Calculated properties

Formula & Space group & System & Method & Result \\
\hline
tetragonal NaIn3As2Se2 & P-4m2 & - & SG4 & lowest optical-branch frequency at the BZ center (negative for an imaginary mode) 35.49 cm⁻¹ \\
trigonal SrAg2S2 & P-3m1 & - & PET-OMAD-S (machine-learned potential) & lowest optical-branch frequency at the BZ center (negative for an imaginary mode) 65.22 cm⁻¹ \\
monoclinic C6H4BClF3PO2 & C2/c & - & rVV10 & lowest optical-branch frequency at the BZ center (negative for an imaginary mode) 11.61 cm⁻¹ \\
tetragonal NaAgC2 & P4_2/mmc & - & LDA & lowest optical-branch frequency at the BZ center (negative for an imaginary mode) -94.45 cm⁻¹ \\
rhombohedral Sn3AsO4F3 & R3 & - & SevenNet-0 (machine-learned potential) & lowest optical-branch frequency at the BZ center (negative for an imaginary mode) 49.08 cm⁻¹ \\
Zn2CdO3 & Cmc21 & - & r2SCAN & lowest optical-branch frequency at the BZ center (negative for an imaginary mode) 73.77 cm⁻¹ \\
tetragonal Co2FeAl4 & I4mm & - & PBEsol & lowest optical-branch frequency at the BZ center (negative for an imaginary mode) 89.71 cm⁻¹ \\
Hg2ZnSe2Te & I-4m2 & - & SevenNet-0 (machine-learned potential) & lowest optical-branch frequency at the BZ center (negative for an imaginary mode) 19.88 cm⁻¹ \\
RbGaBiH & P3m1 & - & MACE-MPA-0 (machine-learned potential) & lowest optical-branch frequency at the BZ center (negative for an imaginary mode) 57.89 cm⁻¹ \\
orthorhombic TiSi & Cmmm & +1.5% uniaxial strain along [001] & r2SCAN & lowest optical-branch frequency at the BZ center (negative for an imaginary mode) 143.8 cm⁻¹ \\
rhombohedral InB6As7 & R3 & - & PBEsol & lowest optical-branch frequency at the BZ center (negative for an imaginary mode) 108.7 cm⁻¹; average electronic part of the relative permittivity 11.53; direction-averaged n(0) 3.395; birefringence (ne − no) 0.007 \\
rhombohedral ordered AlAs0.5Sb0.5 & R3m & - & PBEsol & lowest optical-branch frequency at the BZ center (negative for an imaginary mode) 41.99 cm⁻¹ \\